Simulation summary

1. the reaction SiH3OC(CH3)(CHC(CH3)(O))* → SiH2OC(CH3)(CHC(CH3)(O))* + H* on Mo(110): harmonic transition-state theory on r²SCAN+rVV10//rev-vdW-DF2 (remark: the same calculation in rev-vdW-DF2 missed its lab check on barriers; it probably has a faster way to split) log10 of the backward rate constant in s⁻¹ (300 °C, per site at unit coverages) 8.9, log10 of the reaction probability per collision from the gas (300 °C) 0.0